Calculations on the (11-20) surface of YSc2N (space group R-3m) (8.1 Å film) with r2SCAN+D3(BJ)+SOC (remark: doubtful: it includes the strain energy of another functional's geometry) yield a surface energy of 1.5 J/m2.